r2SCAN on r2SCAN+rVV10 geometries gives a surface Ni atom (bonded to 4 Si, and to C of the adsorbate; 0.3 Å above the adsorbate-free surface's top heavy atom) beside reacted Ni(CO)4 (split into C3NiO3 (on Ni and Si) and CO (on Ni)) on clean NiSi(010) slab (Miller indices referred to the Pnma cell with b shortest) (coverage 0.89 per nm²) (remark: the thin slab distorts; the surface is metastable, as it has a lower form; other products may be lower) a Bader charge of Ni (ground state) of -0.25 e and a Bader charge of Ni (with the core hole, counting its charge) of 0.05 e.
LAK with a full core hole on r2SCAN geometries gives an O atom (neighbours Ga at 1.83 Å (which has 4 O), Zn at 1.95 Å (4 O), In at 2.06 Å (5 O); 2.53 Å from the defect) at an O vacancy (charge 0; the missing O was bonded to 1 In and 2 Zn; nearest metals Zn at 1.9 Å, In at 1.9 Å, Zn at 2.3 Å, Ga at 2.8 Å and Ga at 3.0 Å) in amorphous InGaZnO4 (remark: such values missed their lab check; a learned potential made the glass) a shift of the onset of the O K-edge absorption (relative to the same atom without the defect) of -0.19 eV and a shift of the centroid of the O K-edge absorption (relative to the same atom without the defect) of -0.12 eV.
RPBE + a wind-force scattering model predicts that the vacancy-mediated Al self-diffusion jump in Al3Zr (space group I4/mmm, No. 139) (2.83 Å jump with fractional vector -0.5, -0.5, 0, from the 4d Al site to an equivalent one, D023 structure) (remark: the same calculation in r2SCAN missed its lab check; its sign is often wrong in transition metals) has an electron-wind coefficient K, the wind's effective charge times the resistivity (negative if pushed along the electron flow) (current along the jump) of -51 μΩ cm.
scalar-relativistic r2SCAN gives the Ga + Pd system (two neutral atoms in free space) (lowest electronic state found, the interaction energy over the bare nuclei's repulsion) (remark: not checked against measurements) a screening function (0.3 Å apart) of 0.130, a screening function (0.35 Å apart) of 0.102, a screening function (0.4 Å apart) of 0.0808, a screening function (0.45 Å apart) of 0.0656, a screening function (0.5 Å apart) of 0.0524 and a screening function (0.6 Å apart) of 0.0330.
r2SCAN+rVV10 predicts that the removal of one surface atom as NH3(g) on AlN(10-10), with one NH2 on each top Al and one H on each top N, after adsorbing 8.6 HCl per nm² (0.93 nm² cell) (remark: not checked against measurements; an upper bound) has a removal energy (at the easiest site found, with any ligands taken from the surface) of 0.70 eV.
r2SCAN+rVV10//rev-vdW-DF2 predicts that Al(N(CH3)2)2* + TiI4* → Al(N(CH3)2)2I* + TiI3* on the Al-terminated γ-TiAl(110) surface (remark: the same calculation in rev-vdW-DF2 missed its lab check; the energy of spin polarization is rev-vdW-DF2's; an adsorbed state has a lower form, perhaps behind a barrier; the program warned about an electronic state; close to its periodic image, so may depend on the cell's size; a lower minimum lies just before the saddle; the slab's lower magnetic state isn't used; the top lies below the separated reactants or products) has an activation barrier from the separately adsorbed reactants of -1.47 eV.
DFT-r2SCAN gives YAl2Si2 (space group P-3m1, No. 164) (r2SCAN structure) a mean Fermi velocity of 8.03 ×10⁵ m/s.
scalar-relativistic CCSD(T) predicts that the Ca + Te system (two neutral atoms in free space) (lowest electronic state found, relative to the separate atoms) (remark: not checked against measurements) has an interaction energy (2 Å apart) of 2.797 eV, an interaction energy (2.2 Å apart) of -0.310 eV and an interaction energy (2.4 Å apart) of -1.748 eV.
PBE0-D3(BJ)/SMD//B3LYP-D4 gives the Si–O bond-breaking reaction in H3PO4-assisted aqueous hydrolysis of a low-k organosilicate, modeled by the Si(OSiH3)(CH3)2-OSiH3 cluster (3 further explicit waters, etchant at 1 mol/L, an alternative to the lowest path found, associative path) (remark: this method missed its lab check) a Gibbs energy barrier at 25 °C (largest rise from the reactants or any minimum reached first) of 112.2 kJ/mol.
rev-vdW-DF2//r2SCAN+rVV10 predicts that the removal of one surface atom as HfBr4(g) on bromine-modified amorphous HfO2 in which 5.0 out of 6.7 OH per nm² have been substituted by Br (1.20 nm² cell) (remark: not checked against measurements; a rebuilt layer, which a real surface needn't reach; an upper bound; one patch of a glass that a learned potential made) has a removal energy (at the easiest site found, with any ligands taken from the surface) of 6.16 eV.
optB88-vdW//rev-vdW-DF2 gives the formation of Al(CH3CH(CH2)CH3)I* and I* from Al(CH3CH(CH2)CH3)I2* on the Al3Ta(110) surface terminated by aluminum (remark: this method puts whole depositions too far uphill) a reaction energy (each species adsorbed separately) of 0.27 eV.
LAK with a full core hole on r2SCAN geometries gives an O atom (neighbours Ga at 1.86 Å (which has 4 O), Ga at 1.87 Å (4 O), In at 2.12 Å (6 O)) in amorphous indium gallium zinc oxide with an atomic ratio of In:Ga:Zn = 2:1:1 (defect-free, quenched sample 2, 1 eV broadening, energy scale calibrated to ZnO's measured peak) (remark: such values missed their lab check; a learned potential made the glass) an onset of the O K-edge absorption (where the cross-section reaches 0.25 Mb) of 532.46 eV, a centroid of the O K-edge absorption (over 528 to 548 eV) of 538.59 eV, a peak energy of the O K-edge absorption (1st of 3 peaks) of 535.1 eV, a peak energy of the O K-edge absorption (2nd of 3 peaks) of 537.3 eV and a peak energy of the O K-edge absorption (3rd of 3 peaks) of 544.4 eV.
HSE06-D3(BJ)//r2SCAN+rVV10 with a ωB97M-V cluster correction gives the etch step (*Si)2Si(OH)2 + H2O(g) → (*Si)Si(OH)3 + *SiH (H2O breaking the Si-Si back bond; once the site has reacted with 1 H2O) on Si(111), with one H on each top Si atom (1.15 nm² cell) (remark: r2SCAN+rVV10 missed its lab check on barriers) an activation barrier (from the adsorbed state) of 1.33 eV, a transition-state energy (relative to the separated reactants) of 0.90 eV and a reverse barrier of 1.70 eV.
PBEsol + Landauer transport predicts that an Ni-rich APB in CsCl-structure NiAl, boundary plane (1 0 0), APB vector 1/2[1 -1 1] (remark: the same calculation in r2SCAN missed its lab check on pure metals' clean boundaries) has a specific resistance of 0.344 fΩ m², a mean electron reflection probability of 25.5 % and a Landauer conductance per area of 0.7397 ×10¹⁵ S/m².
transition-state theory on r2SCAN-D4//PBE0-D3(BJ) with Lindemann falloff gives the gas-phase reaction Ta((CH3)3CN)(N(CH3)2)3 → Ta((CH3)3CN)(CH3NCH2)(N(CH3)2) + HN(CH3)2 (remark: the same calculation in ωB97M-V missed its lab check on main-group rates; the saddle lies below the separated products) a log10 of an upper bound on the rate constant in s⁻¹ (300 °C, in 100 Pa of N2) of -4.6.
r2SCAN+rVV10 gives In,Nb co-doped antipolar orthorhombic Pbca ZrO2 with 6.25% In and 6.25% Nb on the cation sites (stress-free, one quasi-random Zr28In2Nb2O64 cell) an effective coordination number of In of 6.8, a mean bond length of In of 2.208 Å, an effective coordination number of Zr of 6.8, a mean bond length of Zr of 2.148 Å, an effective coordination number of Nb of 6.7 and a mean bond length of Nb of 2.052 Å.
DFT-r2SCAN predicts that a native copper interstitial in CuAl (space group C2/m, No. 12) (cell with β = 125°) (remark: not checked against measurements) has an effective formation energy (stoichiometric crystal at 300 °C) of 0.53 eV.
RPBE//rev-vdW-DF2 gives CH3O* → CH3* + O* on Si/Ti-terminated Ti5Si3(0001) (remark: not checked against measurements; its magnetic state may differ from rev-vdW-DF2's; the program warned about an electronic state; an adsorbed atom has sunk below the surface) a reaction energy (each species adsorbed separately) of -2.19 eV.
transition-state theory on optB88-vdW//r2SCAN+rVV10 predicts that the reaction O-H* + MoCl5 → O-MoCl4* + HCl at a full inhibitor layer of 1,3-diisopropylimidazol-2-ylidene (bound by IiPr → IiPr*; 0.9 per nm²) on a-Al2O3 (7.2 OH/nm²) (1.11 nm² cell, gas at 10 Pa) (remark: not checked against measurements; one patch of a glass that a learned potential made; the slab has a lower form; with estimated vibrations) has a log10 of the net rate per site in s⁻¹, ignoring competing reactions (250 °C) of 4.1, a log10 of the net rate per site in s⁻¹, ignoring competing reactions (400 °C) of 4.1 and a log10 of the net rate per site in s⁻¹, ignoring competing reactions (550 °C) of 4.0.
HSE06 (partly with r2SCAN force constants) + T-matrix and Boltzmann transport gives interstitial magnesium in wurtzite GaN (charge +2, no free-carrier scattering, 1e20 defects/cm³, averaged over directions) (remark: the same calculation in r2SCAN missed its lab check on dopants that give free carriers; the defect's scattering is probably a little low) a lattice thermal conductivity at 200 K of 199 W/(m K), a lattice thermal conductivity at 400 K of 93.1 W/(m K) and a lattice thermal conductivity at 600 K of 63.8 W/(m K).
rev-vdW-DF2 gives the reaction CH2CNH* → CHCNH* + H* on Rh(111) (remark: this method missed its lab check) an activation barrier from the adsorbed reactant of 0.72 eV and an energy of the transition state relative to the gas-phase reactant of -1.66 eV.
r2SCAN ΔSCF gives an O atom (neighbours In at 2.13 Å (which has 5 O), In at 2.22 Å (5 O), In at 2.25 Å (5 O), In at 2.31 Å (6 O); 2.76 Å from the defect) at an O vacancy (charge +2; the missing O was bonded to 3 In; nearest metals In at 2.2 Å, In at 2.2 Å, In at 2.8 Å, In at 3.3 Å and In at 3.6 Å) in amorphous In-Zn oxide (In:Zn = 2:1) (remark: not checked against measurements; a learned potential made the glass; includes a lasting rearrangement of the glass; without the cell's charged background, about 0.2 eV higher per unit of positive charge) a core-level O 1s binding-energy shift (relative to its element's mean in the defect-free film) of 1.03 eV.
HSE06 (partly with r2SCAN force constants) + T-matrix and Boltzmann transport predicts that P on B's site in cubic BAs (space group F-43m) (charge +1, 1 unpaired electron, no free-carrier scattering, 1e20 defects/cm³) (remark: the same calculation in r2SCAN missed its lab check on dopants that give free carriers; leaves out scattering by the defect's spin or reorientation; rough, as its electronic state depends on the k-points) has a mean phonon-defect scattering rate from the mass change alone (1.5 THz) of 0.016 ns⁻¹, a mean phonon-defect scattering rate from the mass change alone (2 THz) of 0.054 ns⁻¹, a mean phonon-defect scattering rate from the mass change alone (3 THz) of 0.35 ns⁻¹, a mean phonon-defect scattering rate from the mass change alone (4 THz) of 1.9 ns⁻¹, a mean phonon-defect scattering rate from the mass change alone (6 THz) of 4.4 ns⁻¹ and a mean phonon-defect scattering rate from the mass change alone (8 THz) of 1.2 ns⁻¹.
r2SCAN on HSE06 geometries predicts that interstitial nitrogen in cubic diamond (C) (charge 0, spin 1/2, about C2v symmetry, nucleus: C with 1 N at 1.38 Å and 3 C at 1.49 to 1.60 Å, 2.17 Å from the atom with the most spin, mean of 2 alike) has a net spin on the atom (in its Voronoi cell) of 0.037 electrons.